Relaxed structures from a DFT study of a Ga vacancy near the interface of Al2SiO5 on GaN(0001)

They can include metastable forms and reference structures, such as a clean host or a free molecule. Learned potentials proposed many of the starting structures, and made any amorphous part.

A periodic cell (Al30Ga74H4N75O76Si15, charge -2, net moment 1 μB), relaxed in r2SCAN:
274
Lattice="11.4785 0 0 -0.4415 11.47 0 0.5053 -0.5656 23.5528" pbc="T T T"
N 3.579 0.925 0.013
N 0.46 1.671 0.045
N 7.23 8.618 0.01
N 0.985 10.138 0.033
N 2.69 3.967 0.057
N 8.066 5.56 0.07
N 10.276 7.857 0.054
N 9.373 10.881 0.061
Ga 8.445 0.727 0.497
Ga 5.373 1.496 0.496
Ga 7.561 3.74 0.547
Ga 3.629 7.534 0.526
Ga 5.837 9.834 0.545
Ga 10.68 3.012 0.638
Ga 4.501 4.516 0.568
Ga 1.408 5.297 0.61
Ga 9.873 6.008 0.594
Ga 6.691 6.841 0.606
Ga 2.813 10.553 0.579
Ga 2.236 2.197 0.671
Ga 0.578 8.334 0.65
Ga 8.923 9.089 0.706
Ga -0.34 11.387 0.708
N 8.464 0.692 2.469
N 5.391 1.449 2.465
N 7.592 3.745 2.503
N 4.505 4.503 2.53
N 9.825 6.045 2.547
N 3.61 7.565 2.514
N 5.84 9.886 2.507
N 2.752 10.621 2.535
N 2.286 2.198 2.589
N 10.685 2.987 2.576
N 1.422 5.299 2.556
N 6.717 6.82 2.557
N 0.556 8.339 2.575
N 8.941 9.108 2.62
N -0.352 11.385 2.62
Ga 6.709 0.189 3.163
Ga 3.637 0.929 3.184
Ga 0.524 1.709 3.242
Ga 8.908 2.472 3.168
Ga 5.827 3.233 3.156
Ga 2.745 4.002 3.183
Ga 11.139 4.773 3.206
Ga 8.043 5.535 3.163
Ga 4.942 6.293 3.16
Ga 1.878 7.065 3.219
Ga 10.267 7.822 3.222
Ga 7.149 8.602 3.194
Ga 4.075 9.345 3.167
Ga 0.999 10.122 3.23
Ga 9.344 10.905 3.221
N 6.721 0.185 5.113
N 3.627 0.936 5.126
N 8.927 2.467 5.113
N 5.833 3.234 5.099
N 2.738 3.996 5.126
N 11.142 4.766 5.14
N 8.049 5.535 5.106
N 4.944 6.298 5.108
N 7.152 8.604 5.135
N 4.071 9.361 5.121
N 0.534 1.706 5.175
N 1.864 7.071 5.152
N 10.263 7.837 5.161
N 0.985 10.131 5.169
N 9.36 10.902 5.157
Ga 6.712 6.806 5.75
Ga 11.57 -0.075 5.827
Ga 8.475 0.701 5.801
Ga 5.388 1.456 5.768
Ga 2.31 2.217 5.807
Ga 10.687 2.987 5.795
Ga 7.601 3.746 5.75
Ga 4.506 4.511 5.763
Ga 1.431 5.28 5.792
Ga 9.815 6.038 5.771
Ga 3.636 7.577 5.78
Ga 0.554 8.348 5.821
Ga 8.918 9.111 5.786
Ga 5.827 9.874 5.792
Ga 2.756 10.629 5.815
N 8.485 0.701 7.744
N 5.376 1.451 7.689
N 2.308 2.204 7.745
N 10.703 2.991 7.735
N 7.621 3.748 7.673
N 4.504 4.511 7.692
N 1.435 5.297 7.714
N 9.829 6.04 7.7
N 6.714 6.805 7.684
N 3.633 7.577 7.712
N 8.919 9.112 7.726
N 5.825 9.871 7.738
N 11.56 -0.078 7.777
N 0.561 8.369 7.765
N 2.751 10.621 7.766
Ga 8.047 5.533 8.304
Ga 4.941 6.271 8.342
Ga 10.255 7.83 8.333
Ga 6.699 0.208 8.372
Ga 3.64 0.939 8.408
Ga 0.537 1.716 8.41
Ga 8.933 2.495 8.389
Ga 5.834 3.246 8.364
Ga 2.757 4.013 8.437
Ga 11.169 4.775 8.375
Ga 1.886 7.062 8.392
Ga 7.151 8.579 8.367
Ga 4.068 9.33 8.43
Ga 9.345 10.883 8.424
Ga 0.989 10.159 8.451
N 5.942 3.18 10.202
N 8.068 5.548 10.23
N 4.979 6.519 10.235
N 10.266 7.823 10.249
N 6.69 0.202 10.297
N 8.982 2.498 10.344
N 2.612 3.989 10.29
N 11.153 4.793 10.32
N 1.87 7.08 10.333
N 7.156 8.567 10.302
N 3.634 0.926 10.366
N 0.502 1.685 10.363
N 4.065 9.31 10.381
N 0.979 10.192 10.442
N 9.306 10.866 10.396
Ga 7.559 3.787 10.841
Ga 9.818 6.054 10.841
Ga 8.425 0.732 10.939
Ga 5.383 1.559 10.917
Ga 2.313 2.268 10.887
Ga 6.733 6.762 10.907
Ga 0.533 8.352 10.874
Ga 5.845 9.876 10.913
Ga 11.487 -0.052 11.038
Ga 10.726 3.027 10.966
Ga 1.486 5.285 10.962
Ga 8.914 9.03 11.003
Ga 3.598 7.523 11.131
Ga 2.81 10.623 11.094
H 9.095 8.724 12.497
O 2.204 2.017 12.739
O 7.592 3.803 12.707
O 9.779 5.691 12.696
O 6.86 6.42 12.698
O 0.481 8.367 12.675
O 6.123 10.154 12.656
O 8.308 1.036 12.833
O 5.435 1.776 12.813
O 11.072 0.372 12.919
O 11.115 3.198 12.901
O 1.219 5.503 12.896
O 3.548 7.193 12.921
O 3.27 10.414 12.876
O 4.009 4.058 13.146
Al 7.075 2.242 13.39
Al 0.605 1.792 13.514
Al 11.152 4.892 13.469
Al 8.187 5.386 13.49
Al 3.838 2.277 13.607
Al 9.493 0.188 13.87
Al 2.364 6.445 13.897
O 8.259 10.024 14.129
Si 0.582 8.738 14.19
Si 6.539 9.995 14.161
Al 6.373 7.001 14.319
Si 2.83 10.792 14.363
O 1.289 10.166 14.463
O 3.414 0.886 14.643
Si 4.366 4.612 14.593
O 8.145 6.991 14.658
O 6.008 8.601 14.768
O 8.762 4.458 14.889
O 5.622 5.54 14.893
O 1.42 7.536 14.985
O 10.661 8.386 14.962
Al 8.898 8.537 15.005
O 7.129 2.371 15.079
O 6.534 -0.327 15.179
O 0.76 1.775 15.204
O 3.05 5.418 15.25
O 11.146 5.399 15.248
O 4.234 3.136 15.341
O 9.719 0.812 15.435
O 3.544 10.278 15.83
Si 9.74 4.894 16.021
Al 0.1 6.982 16.273
Al 1.084 0.916 16.603
Si 6.698 2.414 16.574
O 8.651 9.186 16.557
Al 5.197 11.015 16.65
Al 9.556 1.69 16.842
O 5.4 1.433 16.934
Al 3.765 2.346 16.872
O 10.118 3.497 16.872
O 0.748 10.646 16.892
Al 2.739 5.037 17.05
O 9.569 6.182 16.987
O 1.706 3.558 17.077
O 6.569 3.865 17.219
O 1.404 6.243 17.341
O 2.708 1.006 17.35
Al 2.652 10.654 17.372
O 7.883 1.666 17.508
O 11.206 8.168 17.546
O 6.624 6.768 17.739
Al 11.676 3.334 17.804
O 3.823 6.593 17.767
O 6.498 10.083 17.787
O 11.232 1.461 17.872
O 3.98 3.846 17.878
Si 0.396 9.502 18.016
Si 8.116 9.669 17.951
O 2.029 9.111 18.21
O 4.191 10.781 18.21
Al 8.341 6.722 18.25
Al 2.307 7.349 18.424
O 9.269 -0.381 18.453
Al 5.572 4.075 18.626
Si 5.258 6.893 18.566
O 8.325 8.383 18.941
Al 5.403 10.066 19.238
O 11.289 10.316 19.243
Al 10.684 0.195 19.254
O 11.273 4.152 19.283
O 8.742 5.306 19.311
O 4.929 8.3 19.332
Al 7.569 1.69 19.36
O 9.158 2.563 19.492
O 6.244 2.804 19.641
O 5.374 5.572 19.584
Si 9.692 4.118 19.738
O 7 0.087 19.956
O 2.033 6.963 20.04
O 10.675 0.926 20.921
O 5.324 10.022 21.104
O 1.775 -0.359 21.318
O 1.411 2.567 21.275
O 2.305 4.73 21.283
O 9.382 7.31 21.296
O 6.346 7.481 21.342
O 8.013 9.887 21.333
O 7.66 1.919 21.357
O 4.607 2.629 21.382
O 10.055 3.837 21.355
O 0.216 8.666 21.439
O 2.91 9.018 21.358
Si 6.248 2.916 21.501
Al 0.437 4.239 21.526
O 6.712 4.46 21.5
Al 5.669 5.856 21.51
O 0.259 6.031 21.466
Si 2.408 6.359 21.48
O 4.041 6.663 21.49
Al 4.599 8.418 21.501
Si 6.722 10.825 21.478
Al 9.421 2.138 21.562
Al 7.919 8.158 21.643
Al 0.83 0.993 21.745
Al 3.041 3.213 21.765
Si 1.514 9.595 21.814
Si 10.864 7.329 21.853
H 4.035 0.357 22.546
H 8.535 5 22.604
H 9.88 10.243 22.595
N 7.161 -0.337 23.254
N 9.455 1.935 23.443
N 6.305 2.688 23.405
N 2.303 6.525 23.353
N 11.688 4.171 23.486
N 5.469 5.715 23.514
N 4.619 8.732 23.477

A periodic cell (Al30Ga74H4N75O76Si15, charge -2, net moment 1 μB), relaxed in r2SCAN:
274
Lattice="11.4785 0 0 -0.4415 11.47 0 0.5053 -0.5656 23.5528" pbc="T T T"
N 3.59 0.924 0.009
N 0.471 1.664 0.036
N 10.286 7.85 0.046
N 7.243 8.614 0.023
N 0.998 10.138 0.019
N 2.697 3.966 0.063
N 8.079 5.556 0.062
N 9.385 10.875 0.059
Ga 8.461 0.726 0.493
Ga 5.386 1.494 0.494
Ga 7.575 3.735 0.54
Ga 3.644 7.536 0.528
Ga 10.69 3.006 0.632
Ga 4.509 4.517 0.57
Ga 1.417 5.294 0.615
Ga 9.883 6.005 0.594
Ga 6.702 6.833 0.611
Ga 0.587 8.335 0.642
Ga 5.849 9.834 0.55
Ga 2.823 10.553 0.575
Ga 2.246 2.194 0.67
Ga 8.94 9.085 0.71
Ga -0.327 11.382 0.704
N 8.475 0.689 2.464
N 5.4 1.446 2.461
N 7.603 3.742 2.496
N 4.513 4.501 2.529
N 9.833 6.043 2.545
N 3.619 7.564 2.512
N 5.849 9.883 2.508
N 2.759 10.618 2.53
N 2.294 2.194 2.587
N 10.694 2.983 2.569
N 1.429 5.298 2.557
N 6.727 6.816 2.559
N 0.564 8.337 2.568
N 8.951 9.104 2.621
N -0.342 11.381 2.615
Ga 6.719 0.187 3.162
Ga 3.645 0.926 3.182
Ga 0.531 1.705 3.241
Ga 8.917 2.469 3.166
Ga 5.837 3.231 3.152
Ga 2.753 3.999 3.183
Ga 11.146 4.769 3.205
Ga 8.052 5.531 3.165
Ga 4.95 6.29 3.161
Ga 1.886 7.064 3.218
Ga 10.277 7.818 3.224
Ga 7.159 8.598 3.197
Ga 4.083 9.344 3.168
Ga 1.008 10.118 3.229
Ga 9.354 10.901 3.221
N 6.727 0.182 5.11
N 3.632 0.932 5.122
N 8.933 2.464 5.109
N 5.84 3.232 5.094
N 2.744 3.993 5.123
N 11.146 4.762 5.138
N 8.056 5.533 5.106
N 4.951 6.296 5.107
N 1.869 7.069 5.149
N 7.159 8.601 5.137
N 4.076 9.358 5.12
N 0.539 1.701 5.172
N 10.271 7.833 5.162
N 0.99 10.126 5.167
N 9.366 10.897 5.157
Ga 7.607 3.744 5.75
Ga 11.576 -0.08 5.828
Ga 8.482 0.698 5.798
Ga 5.394 1.455 5.764
Ga 2.316 2.213 5.805
Ga 10.693 2.983 5.795
Ga 4.512 4.509 5.763
Ga 1.436 5.276 5.791
Ga 9.822 6.037 5.776
Ga 6.717 6.803 5.753
Ga 3.642 7.574 5.779
Ga 0.56 8.345 5.825
Ga 8.926 9.106 5.792
Ga 5.832 9.872 5.793
Ga 2.76 10.626 5.816
N 8.489 0.699 7.738
N 5.378 1.451 7.682
N 2.311 2.199 7.739
N 10.706 2.987 7.732
N 7.625 3.749 7.671
N 4.507 4.509 7.69
N 1.438 5.29 7.711
N 9.835 6.041 7.706
N 6.717 6.802 7.686
N 3.637 7.572 7.707
N 8.926 9.104 7.733
N 5.826 9.869 7.737
N 11.563 -0.084 7.778
N 0.567 8.364 7.768
N 2.751 10.617 7.766
Ga 8.053 5.532 8.307
Ga 4.941 6.268 8.347
Ga 6.702 0.209 8.366
Ga 3.643 0.936 8.405
Ga 0.541 1.711 8.407
Ga 8.935 2.493 8.388
Ga 5.838 3.245 8.363
Ga 2.759 4.007 8.435
Ga 11.173 4.77 8.377
Ga 1.893 7.054 8.392
Ga 10.267 7.827 8.351
Ga 7.152 8.578 8.367
Ga 4.065 9.324 8.431
Ga 9.345 10.881 8.424
Ga 0.991 10.152 8.46
N 5.945 3.181 10.199
N 8.072 5.552 10.232
N 4.975 6.519 10.239
N 6.688 0.207 10.286
N 8.979 2.499 10.338
N 2.607 3.976 10.286
N 11.151 4.786 10.321
N 1.878 7.063 10.322
N 10.283 7.821 10.275
N 7.152 8.571 10.303
N 3.635 0.923 10.359
N 0.501 1.677 10.357
N 4.052 9.301 10.379
N 9.297 10.866 10.394
N 0.973 10.184 10.453
Ga 7.559 3.791 10.845
Ga 8.418 0.738 10.941
Ga 5.38 1.561 10.919
Ga 2.312 2.258 10.888
Ga 9.822 6.047 10.856
Ga 6.73 6.762 10.904
Ga 0.557 8.337 10.902
Ga 5.832 9.88 10.896
Ga 11.478 -0.055 11.033
Ga 10.724 3.017 10.959
Ga 1.488 5.274 10.963
Ga 8.91 9.031 11.001
Ga 2.809 10.624 11.097
Ga 3.592 7.513 11.151
H 9.082 8.704 12.488
O 5.998 10.216 12.636
O 2.202 2.004 12.741
O 7.593 3.823 12.707
O 9.784 5.689 12.716
O 6.845 6.422 12.692
O 0.81 8.277 12.698
O 8.302 1.065 12.829
O 5.427 1.802 12.808
O 11.056 0.362 12.907
O 11.103 3.169 12.891
O 1.2 5.482 12.889
O 3.542 7.18 12.946
O 3.278 10.478 12.875
O 3.988 4.075 13.125
Al 7.066 2.265 13.392
Al 0.599 1.767 13.503
Al 11.15 4.851 13.469
Al 8.18 5.408 13.503
Al 3.833 2.308 13.609
Al 9.473 0.183 13.865
Al 2.252 6.538 13.878
O 8.149 10.068 14.042
Si 6.455 10.035 14.126
Si 0.554 8.805 14.171
Al 6.34 7.018 14.302
Si 2.849 10.831 14.367
O 1.327 10.195 14.467
Si 4.298 4.673 14.564
O 8.123 7.012 14.642
O 10.524 8.786 14.628
O 3.438 0.925 14.672
O 5.965 8.623 14.725
O 8.726 4.468 14.904
O 5.564 5.58 14.892
Al 8.836 8.603 14.877
O 1.215 7.521 15.047
O 7.082 2.388 15.079
O 6.48 -0.299 15.168
O 0.747 1.73 15.192
O 2.98 5.478 15.228
O 4.168 3.207 15.346
O 11.173 5.267 15.268
O 9.694 0.754 15.451
O 3.542 10.293 15.839
Si 9.747 4.775 16.033
Al 0.117 6.778 16.386
O 8.609 9.201 16.454
Al 1.076 0.855 16.576
Si 6.656 2.431 16.573
Al 5.16 11.06 16.644
Al 3.681 2.358 16.848
O 5.34 1.464 16.922
O 10.09 3.384 16.877
O 0.747 10.6 16.889
Al 9.498 1.42 16.971
O 1.726 3.503 17.027
Al 2.754 5 17.028
O 9.67 6.114 16.978
O 6.549 3.88 17.231
O 2.684 0.972 17.353
O 1.443 6.179 17.431
O 11.163 8.14 17.404
Al 2.643 10.628 17.385
O 7.8 1.643 17.524
Al 11.678 3.251 17.746
O 3.879 6.598 17.745
O 6.694 6.79 17.751
O 6.515 10.118 17.768
O 11.284 1.397 17.888
O 3.952 3.842 17.899
Si 8.13 9.698 17.853
Si 0.375 9.429 17.964
Al 8.418 6.745 18.227
O 2.009 9.054 18.191
O 4.189 10.77 18.22
O 9.337 -0.287 18.254
Al 2.384 7.322 18.45
Al 5.547 4.071 18.631
Si 5.312 6.897 18.55
O 8.419 8.445 18.86
Al 10.731 0.145 19.24
O 11.295 4.108 19.213
Al 5.432 10.067 19.223
O 11.222 10.187 19.209
O 8.796 5.319 19.293
O 4.963 8.302 19.317
Al 7.542 1.713 19.367
O 9.15 2.551 19.476
O 5.4 5.581 19.577
O 6.217 2.809 19.656
Si 9.727 4.102 19.692
O 7.068 0.076 19.947
O 2.057 6.969 20.063
O 10.68 0.898 20.895
O 5.35 10.031 21.09
O 1.748 -0.374 21.278
O 1.415 2.564 21.28
O 10.089 3.817 21.317
O 2.323 4.726 21.288
O 9.389 7.319 21.285
O 6.366 7.49 21.34
O 2.936 9.047 21.345
O 8.041 9.877 21.331
O 7.658 1.929 21.354
O 4.609 2.61 21.404
O 0.248 6.012 21.447
O 0.239 8.644 21.436
Al 9.428 2.132 21.532
Si 6.246 2.918 21.512
Al 0.448 4.231 21.536
O 6.715 4.46 21.503
Al 5.688 5.864 21.506
Si 2.439 6.351 21.491
O 4.064 6.671 21.491
Al 4.617 8.431 21.5
Si 6.752 10.821 21.474
Al 0.831 0.988 21.737
Al 7.934 8.156 21.673
Al 3.046 3.204 21.772
Si 10.873 7.316 21.843
Si 1.525 9.59 21.798
H 4.052 0.36 22.541
H 8.546 4.999 22.596
H 9.892 10.234 22.593
N 7.179 -0.34 23.248
N 9.469 1.93 23.422
N 6.315 2.688 23.409
N 2.316 6.523 23.35
N 11.697 4.168 23.487
N 5.481 5.716 23.513
N 4.633 8.735 23.473

A periodic cell (Al30Ga74H4N75O76Si15, charge +1), relaxed in r2SCAN:
274
Lattice="11.4785 0 0 -0.4415 11.47 0 0.5053 -0.5656 23.5528" pbc="T T T"
N 3.597 0.923 0.03
N 7.248 8.61 0.044
N 1.005 10.137 0.039
N 0.48 1.665 0.056
N 2.706 3.964 0.085
N 8.085 5.556 0.083
N 10.293 7.848 0.064
N 9.393 10.874 0.075
Ga 8.467 0.723 0.491
Ga 5.394 1.49 0.494
Ga 7.584 3.733 0.54
Ga 3.649 7.535 0.531
Ga 10.697 3.004 0.638
Ga 4.517 4.515 0.578
Ga 1.426 5.293 0.622
Ga 9.89 6.006 0.599
Ga 6.708 6.831 0.621
Ga 5.857 9.836 0.553
Ga 2.828 10.553 0.581
Ga 2.255 2.192 0.682
Ga 0.594 8.335 0.651
Ga 8.949 9.083 0.714
Ga -0.319 11.381 0.71
N 8.486 0.684 2.479
N 5.411 1.438 2.479
N 7.618 3.736 2.512
N 3.631 7.558 2.543
N 5.86 9.879 2.528
N 2.311 2.191 2.615
N 10.708 2.979 2.59
N 4.526 4.495 2.56
N 1.443 5.293 2.583
N 9.844 6.038 2.566
N 6.737 6.807 2.59
N 0.575 8.335 2.59
N 8.962 9.1 2.635
N 2.771 10.619 2.554
N -0.33 11.379 2.632
Ga 5.855 3.219 3.139
Ga 6.732 0.183 3.162
Ga 3.662 0.923 3.19
Ga 0.545 1.7 3.239
Ga 8.931 2.462 3.16
Ga 2.765 3.995 3.184
Ga 11.158 4.765 3.202
Ga 8.067 5.519 3.162
Ga 4.959 6.284 3.163
Ga 1.893 7.062 3.219
Ga 10.286 7.816 3.221
Ga 7.171 8.597 3.187
Ga 4.094 9.342 3.162
Ga 1.019 10.118 3.228
Ga 9.367 10.897 3.214
N 6.741 0.174 5.133
N 8.953 2.454 5.123
N 5.869 3.21 5.102
N 8.074 5.513 5.131
N 7.172 8.595 5.148
N 4.086 9.351 5.141
N 3.657 0.933 5.163
N 0.563 1.697 5.193
N 2.768 3.989 5.164
N 11.168 4.759 5.157
N 4.962 6.278 5.159
N 1.876 7.066 5.178
N 10.278 7.828 5.177
N 1.006 10.127 5.184
N 9.386 10.887 5.165
Ga 7.626 3.72 5.745
Ga 4.554 4.462 5.732
Ga 6.751 6.799 5.711
Ga 11.588 -0.084 5.821
Ga 8.505 0.683 5.783
Ga 5.424 1.45 5.777
Ga 2.331 2.205 5.797
Ga 10.711 2.977 5.776
Ga 1.449 5.276 5.779
Ga 9.841 6.032 5.764
Ga 3.642 7.577 5.757
Ga 0.561 8.352 5.815
Ga 8.936 9.103 5.785
Ga 5.844 9.862 5.78
Ga 2.773 10.622 5.812
N 8.519 0.675 7.734
N 5.423 1.455 7.734
N 10.732 2.985 7.73
N 7.648 3.711 7.696
N 4.587 4.44 7.736
N 1.468 5.286 7.748
N 9.85 6.031 7.715
N 6.739 6.784 7.699
N 8.919 9.094 7.745
N 5.831 9.849 7.741
N 11.579 -0.075 7.791
N 2.341 2.223 7.793
N 3.648 7.552 7.75
N 0.566 8.373 7.772
N 2.771 10.619 7.786
Ga 4.971 6.253 8.098
Ga 6.748 0.17 8.338
Ga 2.798 4.023 8.311
Ga 8.078 5.501 8.282
Ga 10.264 7.827 8.341
Ga 3.677 0.93 8.398
Ga 0.551 1.713 8.399
Ga 8.984 2.452 8.362
Ga 11.176 4.76 8.36
Ga 1.871 7.08 8.399
Ga 7.152 8.571 8.367
Ga 4.082 9.328 8.436
Ga 9.366 10.862 8.425
Ga 5.938 3.183 8.489
Ga 1.001 10.162 8.454
N 8.006 5.471 10.207
N 6.737 0.179 10.26
N 8.995 2.458 10.32
N 11.191 4.778 10.314
N 1.789 7.157 10.32
N 10.226 7.806 10.268
N 7.046 8.468 10.308
N 3.7 0.992 10.364
N 0.583 1.775 10.356
N 2.911 4.296 10.407
N 4.046 9.275 10.389
N 9.322 10.833 10.409
N 4.264 4.741 10.507
N 4.566 5.975 10.531
N 0.981 10.239 10.451
Ga 7.508 3.669 10.754
Ga 9.788 6.023 10.835
Ga 5.486 1.496 10.897
Ga 2.386 2.3 10.907
Ga 6.652 6.653 10.898
Ga 0.463 8.417 10.914
Ga 5.817 9.853 10.932
Ga 11.504 -0.009 11.045
Ga 8.461 0.693 10.969
Ga 10.716 3.029 10.994
Ga 1.395 5.436 11.027
Ga 8.851 8.986 11.009
Ga 2.809 10.635 11.115
Ga 3.435 7.605 11.219
H 8.952 8.618 12.486
O 7.546 3.818 12.61
O 6.016 10.369 12.617
O 5.469 1.876 12.714
O 2.22 2.135 12.725
O 9.754 5.683 12.669
O 6.761 6.387 12.674
O 0.779 8.302 12.686
O 8.349 1.089 12.829
O 11.089 0.407 12.885
O 11.092 3.189 12.888
O 1.158 5.501 12.909
O 3.294 10.379 12.854
O 3.484 7.18 12.969
O 4.035 4.117 13.116
Al 7.108 2.275 13.391
Al 0.619 1.811 13.513
Al 11.091 4.862 13.507
Al 8.153 5.413 13.472
Al 3.865 2.344 13.618
Al 9.508 0.184 13.881
Al 2.213 6.54 13.945
O 8.148 10.09 14.009
Si 6.459 10.083 14.109
Si 0.528 8.835 14.168
Al 6.321 7.03 14.307
Si 2.87 10.801 14.347
O 1.332 10.212 14.438
O 3.491 0.898 14.541
Si 4.294 4.69 14.587
O 8.107 7.014 14.575
O 5.938 8.651 14.614
O 10.488 8.875 14.571
O 8.788 4.453 14.816
O 5.559 5.596 14.914
Al 8.818 8.613 14.858
O 1.159 7.541 15.046
O 7.053 2.427 15.063
O 6.49 -0.278 15.175
O 0.804 1.752 15.183
O 2.969 5.484 15.239
O 4.134 3.201 15.319
O 11.173 5.279 15.276
O 9.733 0.771 15.451
O 3.547 10.3 15.822
Si 9.736 4.766 16.026
Al 0.086 6.78 16.424
O 8.542 9.194 16.424
Al 1.066 0.861 16.578
Si 6.66 2.442 16.577
Al 5.606 -0.385 16.658
O 5.33 1.492 16.907
Al 3.667 2.397 16.878
O 10.088 3.39 16.865
O 9.632 6.121 16.945
O 0.739 10.605 16.872
Al 9.495 1.365 17.003
O 1.741 3.517 17.056
Al 2.752 5.03 17.076
O 6.573 3.895 17.226
O 2.692 0.977 17.304
O 1.43 6.205 17.443
O 11.123 8.17 17.384
Al 2.639 10.633 17.372
O 7.792 1.635 17.515
O 6.678 6.803 17.74
Al 11.674 3.26 17.75
O 3.866 6.605 17.752
Si 8.116 9.698 17.84
O 6.506 10.137 17.77
O 11.286 1.403 17.886
O 3.98 3.877 17.888
Si 0.364 9.441 17.957
O 9.355 -0.284 18.217
Al 8.4 6.747 18.233
O 1.996 9.062 18.177
O 4.183 10.783 18.213
Al 2.383 7.344 18.47
Al 5.575 4.094 18.634
Si 5.304 6.91 18.557
O 8.42 8.454 18.846
O 11.289 4.124 19.21
Al 5.421 10.078 19.23
O 11.227 10.195 19.211
Al 10.732 0.147 19.253
O 8.791 5.323 19.286
O 4.953 8.313 19.322
Al 7.54 1.721 19.377
O 9.15 2.553 19.471
O 5.406 5.598 19.583
O 6.216 2.819 19.657
Si 9.724 4.108 19.695
O 7.087 0.077 19.951
O 2.064 6.976 20.078
O 10.679 0.901 20.904
O 5.352 10.04 21.097
O 1.749 -0.372 21.297
O 1.416 2.567 21.299
O 10.092 3.822 21.32
O 2.331 4.726 21.308
O 9.393 7.309 21.3
O 8.049 9.872 21.346
O 7.659 1.939 21.362
O 4.616 2.603 21.423
O 6.366 7.498 21.356
O 2.941 9.05 21.366
Al 9.431 2.136 21.538
Si 6.248 2.922 21.52
Al 0.454 4.231 21.548
O 6.71 4.465 21.519
Al 5.688 5.871 21.513
O 0.272 6.017 21.472
Si 2.436 6.351 21.506
O 4.065 6.675 21.516
Al 4.621 8.435 21.51
O 0.24 8.648 21.453
Si 6.761 10.818 21.477
Al 0.833 0.99 21.749
Al 7.94 8.152 21.687
Al 3.053 3.202 21.785
Si 1.528 9.593 21.811
Si 10.879 7.316 21.855
H 4.054 0.36 22.561
H 8.552 5.003 22.616
H 9.904 10.231 22.608
N 7.188 -0.343 23.26
N 9.476 1.93 23.435
N 6.323 2.688 23.43
N 2.324 6.52 23.377
N 11.703 4.168 23.508
N 5.488 5.715 23.541
N 4.639 8.736 23.496
